compound & symmetry & theory & result \\
\hline
K3Cu8Te2S4 & C2/m & r2SCAN+rVV10 & width of the spectral range with hyperbolic behavior 0.64 eV; C* (CIE L*C*h) 4; perceptual lightness L* 57; CIELAB a* -2; b* component in CIE L*a*b* color space 2.6; plasma energy (minimum over polarisation directions) 0.21 eV \\
HfZr$_{4}$C$_{5}$ & R$\bar{3}$m, No. 166 & r2SCAN & K$_{0}$ 233 GPa \\